aqueous oxidation of the Ge-Ge bond of GeH3-GeH3 (a cluster model of germanium) by H2O2 with F⁻, 3 further explicit waters, etchant at 1 mol/L, its parts already together, one-step oxidation; r2SCAN-D4/SMD//B3LYP-D4 (remark: this method missed its lab check; ωB97M-V's barriers for Ge and SiGe are far above those from measured etch rates); Gibbs energy of activation at 25 °C taken as the largest increase from the reactants or any preceding minimum: 125.7 kJ/mol; log10(k_Eyring/s⁻¹) per bond at 25 °C with 1 mol/L pre-associated etchant: -9.2
aqueous reaction Si(NH2)F2-NHSiH3 + HF + H3PO4 (Si–N cleavage, silicon nitride cluster model), 3 further explicit waters, etchant at 1 mol/L, its parts already together, an alternative to the lowest path found, associative path; r2SCAN-D4/SMD//B3LYP-D4 (remark: this method missed its lab check; ωB97M-V's Si-N barriers are far below those from measured etch rates); Gibbs energy of activation at 25 °C taken as the largest increase from the reactants or any preceding minimum: 81.3 kJ/mol